CrI<sub>3</sub> (chromium iodide) (P-31m) | PBEsol+DMFT | highest long-lived on-site d-electron moment in the paramagnetic (PM) phase: 3.327 μB | maximum instantaneous local moment of a d shell: 3.512 μB
Hf-Cr-Rh compound Hf<sub>2</sub>CrRh (P4/mmm), (110) surface, t<sub>film</sub> = 6.8 Å | PBEsol+DMFT | highest long-lived on-site d-electron moment in the paramagnetic (PM) phase: 3.411 μB | maximum instantaneous local moment of a d shell: 3.669 μB